1. perovskite modification of PbSnO3, stress-free, space group R3c: r²SCAN+rVV10 (remark: not checked against measurements) CN_eff(Sn) 6, max. Sn displacement from ideal site 0.13 Å, max. O displacement from ideal site 0.31 Å
2. polar orthorhombic (Pca21) Hf0.5Zr0.5O2 with Sn on 6.25% of the cation sites and uncompensated vacancies on 1.56% of the O sites, stress-free, one quasi-random Hf15Zr15Sn2O63 cell: r²SCAN+rVV10 CN_eff(Sn) 6.0, average bond length lav of Sn 2.202 Å, CN_eff(Hf) 6.7, average bond length lav of Hf 2.128 Å, CN_eff(Zr) 6.7, average bond length lav of Zr 2.143 Å